DFT results

Calculations on the breakdown of adsorbed Al(N(CH3)2)2F into surface-bound Al(N(CH3)2)F and N(CH3)2 fragments on the aluminum-terminated (100) face of RuAl with r²SCAN+rVV10//rev-vdW-DF2 (remark: this method puts whole depositions too far uphill) yield a Δ_rE for separately adsorbed species of 1.45 eV.
With rev-vdW-DF2, we obtain for a vacancy of As beside a vacancy of As in free-standing monolayer arsenene (buckled honeycomb) (remark: such values missed their lab check) a (2−/−) thermodynamic transition level above the valence band edge of 2.46 eV, a (2−/−) thermodynamic transition level below the conduction band edge of -0.89 eV and a (-1/-2) charge transition level relative to the vacuum level of -3.03 eV.
Calculations on an added O atom (bonded to 1 H at 0.96 Å and 1 Si at 1.64 Å with an angle of 121°; 0.3 Å into the amorphous SiO2 from the Si/SiO2 interface at the channel's upper face) at a Si dangling bond (backed by two Si and one O) with added OH (charge 0; 0.2 Å into the amorphous SiO2 from the Si/SiO2 interface at the channel's upper face) in a stack of HfO2/SiO2 on Si(001) with r²SCAN ΔSCF on HSE06 geometries (remark: atoms' shifts narrowly missed their lab check; one small model of the interface) yield an E_B(O 1s) − mean E_B(O 1s, interior of defect-free a-SiO2 on the upper channel face) of -0.56 eV.
With PBEsol ΔSCF on HSE06 geometries, we obtain for a Si atom (bonded to 1 O at 1.69 Å and 3 Si at 2.35 to 2.45 Å; 1.7 Å from the defect's centre; 2.6 Å into the Si from the interface) at a regular Si-Si bond with added S (charge 0; 1.6 Å into the Si from the interface) in a stack of SiO2 on Si(001) (model 2) (remark: atoms' shifts narrowly missed their lab check; one small model of the interface; the passivant doesn't stay bonded at the defect; the named bond stays whole, and another breaks; the frozen core made Si's shifts 12% too large in test molecules) an E_B(Si 2p, with defect) − E_B(Si 2p, same atom without defect) of 0.00 eV, a Si 2p chemical shift due to initial-state effects, relative to the same atom in the defect-free system of 0.00 eV and a final-state contribution to the Si 2p core-level shift relative to the same atom without the defect of 0.00 eV.
Calculations on Bi substituting for Ga in free-standing monolayer GaSe with HSE (remark: a charge is only barely stable) yield a lowest-energy charge state for a mid-gap Fermi level of 0.00 e, a maximum stable defect charge q_max of 2 e and a lower end of the range of stable charges of -1 e.
Calculations on the aqueous conversion of [In(C6H5O)(H2O)5]²⁺ (octahedral, singlet, ligand bound by 1 phenolic O) to [In(C6H5O)(H2O)6]²⁺ (pentagonal bipyramidal, singlet, ligand bound by 1 phenolic O) (balanced by liquid water; ligand, in any protonation state: phenolate) with ωB97M-V/SMD//B3LYP-D4 with no outer waters (remark: not checked against measurements) yield a standard Gibbs energy change (ΔG°, 25 °C) of 18.0 kJ mol⁻¹.
With HSE06-D3(BJ)//r²SCAN+rVV10, we obtain for a neutral Ge atom on Al's site in bare AlN(10-10) surface (surface cell area 1.23 nm²) (remark: r2SCAN+rVV10 missed its lab check) a total-energy difference E_surface layer − E_6th layer of -1.94 eV, a subsurface segregation energy from layer 6 to layer 2, negative if favored of -1.04 eV, a ΔE_seg(L6→L3), negative for favourable segregation of -0.40 eV and an energy change on moving the atom from the sixth to the fourth layer of -0.45 eV.
With B3LYP-D4/C-PCM, we obtain for the first transition state in the aqueous oxidation of the Ge-Si bond of Ge(SiH3)(OH)2-SiH3 (a cluster model of SiGe) by H2SO5 (3 further explicit waters, etchant at 1 mol/L, its parts already together, multistep oxidation; at this point: Ge-O forms and H transfer) a r(Ge–Si_leaving) of 2.406 Å, an imag. freq. (abs. value) of 381 cm^-1, a r(Ge–O, forming) of 2.150 Å and an attack angle relative to the bond to the leaving group of 90 degrees.
Calculations on dissociative electron ionisation of an isolated TeBr4 molecule into TeBr3⁺, atomic bromine and 2 outgoing electrons with CCSD(T)//ωB97X-D3(BJ) (remark: not checked against measurements) yield a minimum energy thermochemically required for the reaction at 0 K of 9.31 eV.
With a collision-limit estimate on ωB97M-V//PBE0-D3(BJ), we obtain for the gas-phase reaction TiHCl3 → TiCl3 + H (remark: not checked against measurements) a log10(k∞,max/s⁻¹) at 200 °C of -5.7, a log10(k∞,max/s⁻¹) at 300 °C of -1.9 and a log10(k∞,max/s⁻¹) at 400 °C of 0.8.
Calculations on one Sb interstitial in carbon-doped oxide (SiCOH) with one in four bridges being CH2 (q = +2, E_F = E_g/2 above the VBM, average of the lowest-energy sites of all cells) with DD-PBE0 on r²SCAN geometries (remark: not checked against measurements; the glass is a bond-switching model) yield a dissolution energy with respect to a free Sb atom of 3.08 eV.
With r²SCAN+rVV10, we obtain for tetragonal (P42/nmc) Hf0.5Zr0.5O2 with Ba on 3.12% of the cation sites and compensating vacancies on 1.56% of the O sites (clamped to the polar phase's (111) plane at -3% biaxial strain, in its own lowest orientation, one quasi-random Zr16Hf15BaO63 cell) (remark: the tetragonal cell is distorted, and is tetragonal only on average) a volume per cation of 34.47 Å^3 and an average in-plane normal stress, (σ_1 + σ_2)/2, tension positive of 0.0 GPa.
Calculations on a C atom (bonded to 3 H and Si; one of 3 alike) of intact adsorbed SiHMe3 on Ir(111)-(2×2) with 0.25 ML of O in fcc sites (adsorbed at a surface density of 0.98 × 10¹⁴ per cm²) with r²SCAN ΔSCF on r²SCAN+rVV10 geometries (remark: its lab check passed, but had no case like this; at best metastable, as a reacted form is lower) yield an E_B(C 1s) (E_F = 0, calibrated to one experimental line) of 283.80 eV.
With r²SCAN, we obtain for Ni at the Al position (Ni_Al) in Al3Sc [Pm-3m, cubic] a Bader charge on Ni of -1.17 e, a Ni magnetic moment of 0.0 μ_B, a relaxation volume of -5.8 Å^3, a closest Ni-Al contact of 2.77 Å and a closest Ni-Sc contact of 2.92 Å.
Calculations on the etch step SF6(g) → 2 F (each on 2 Cu) + SF4 (on 1 Cu), where the SF4 is held only through its F, with no bond from its S to the surface (SF6 breaking its S-F bond) on clean Cu(110) (surface unit cell of 1.08 nm²) with RPBE//r²SCAN+rVV10 (remark: not checked against measurements) yield a pre-reaction adsorption energy, negative for a bound state of 0.20 eV and a ΔE from the separated reactants to the product of -2.20 eV.
Calculations on a Ga atom (bonded to 5 O; 3.91 Å from the defect) at interstitial H (charge +1; as a hydroxyl; nearest metals Ga at 2.5 Å, Zn at 2.5 Å, Zn at 2.9 Å, In at 3.1 Å and In at 3.4 Å) in a-InGaZnO4 at a low density of 5.24 g/cm³ with r²SCAN (remark: not checked against measurements; a learned potential made the glass; without the cell's charged background, about 0.2 eV higher per unit of positive charge; with the core hole its sign may differ) yield a Ga 1s BE shift (initial state only) vs. mean Ga BE of the defect-free film of -0.10 eV and an initial-state Ga 1s core-level shift (CLS) from the same atom's binding energy in the pristine structure of -0.10 eV.
Calculations on P on Se's site in α-GeSe [Pnma] with DD-RSH-CAM (remark: may be too deep; this method missed its lab check) yield a (−/0) thermodynamic transition level above the valence band edge of 0.05 eV and a (−/0) thermodynamic transition level below the conduction band edge of 1.25 eV.
Calculations on CaTl3 [Pm-3m, cubic] (DFT-r2SCAN optimised crystal structure) with PBEsol + Boltzmann transport with a constant mean free path (remark: the same calculation in r2SCAN missed its lab check) yield an apparent carrier conc. n_Hall at 295 K (from magnitude of avg. R_H) of 5.89 ×10²² cm⁻³ and a Hall mobility μ_H at 295 K per nanometer of mean free path of 1.08 cm2/V·s.
Calculations on an excess Al atom in non-crystalline Ta2O5 (E_F − E_VBM = E_g/2) with PBEsol on r²SCAN geometries (remark: not checked against measurements; a learned potential made the glass) yield a preferred charge state of 3 e.
Calculations on the (20-21) twin boundary in WC-type TaN with GGA-PBEsol (remark: not checked against measurements; a lower structure may exist) yield a W_sep of 4.01 J m-2.
With r²SCAN, we obtain for an O vacancy (charge +2) in amorphous oxide with a metal composition of In:Ga:Zn = 1:4:1 (remark: not checked against measurements; a learned potential made the glass; without the cell's charged background, about 0.2 eV higher per unit of positive charge; with the core hole its sign may differ; some sites include a lasting rearrangement of the glass) an initial-state O 1s binding energy shift (averaged over O atoms within 4 Å of the defect, relative to the same atoms in the defect-free structure, mean of 8 sites) of 0.24 eV, an initial-state O 1s binding energy shift (averaged over O atoms within 4 Å of the defect, relative to the same atoms in the defect-free structure, minimum of 8 sites) of -0.02 eV and an initial-state O 1s BE shift (avg. over O within 4 Å of the defect vs. same atoms without it, max. of 8 sites) of 0.36 eV.
Calculations on (benzene)(1,3-cyclohexadiene)ruthenium adsorbed on a full inhibitor layer of acetic acid (bound by AcOH + OH* → C2H3O2* + H2O; 3.4 per nm²), less one molecule per cell, on a-SiO2 with a surface OH coverage of 4.1 per nm² (1.45 nm² surface unit cell) with r²SCAN+rVV10 (remark: not checked against measurements; one patch of a glass that a learned potential made; the slab has a lower form) yield a molecular adsorption energy, E(surface + molecule) − E(surface) − E(molecule) of -0.74 eV.
Calculations on Rh(cod) adsorbed on Rh(111) precovered with 4.0 N per nm² (1.01 nm² cell, cod: 1,5-cyclooctadiene) with rev-vdW-DF2 yield a sum of net atomic Bader charges over the adsorbate of 0.51 e, an adsorption-induced work function change of -1.38 eV and a highest harmonic vibrational frequency of the adsorbate of 3042 cm^-1.
Calculations on the surface reaction MoO(OH)F2* + H* ⟶ MoOF2* + H2O* on the Mo(110) slab with harmonic transition-state theory on optB88-vdW//rev-vdW-DF2 (remark: the same calculation in rev-vdW-DF2 missed its lab check on barriers; the saddle is only one stage's, and another may be higher; DFT didn't follow the whole path) yield a log10 of the forward rate constant in s⁻¹ at 200 °C, per site at unit coverages of -4.2, a log10 of the forward rate constant in s⁻¹ at 300 °C, per site at unit coverages of -1.0, a log10 of the forward rate constant in s⁻¹ at 400 °C, per site at unit coverages of 1.3 and a log10 k_b (s⁻¹ per site, unit coverages) at 300 °C of 8.3.